First-principles data

| Crystal | Method | Result |
|---|---|---|
| film of cubic AlP(110) on cubic Ca3SnO(110) | r2SCAN+rVV10 | work of separation 0.955 J/m²; shortest distance across 2.64 Å; interface dipole 2.13 eV |
| SiO2(001) (P4_12_12) on top of hexagonal CdS(11-20) | r2SCAN+rVV10 with HSE06 band edges | valence offset (film less substrate) -2.47 eV; conduction offset (film less substrate) 2.89 eV |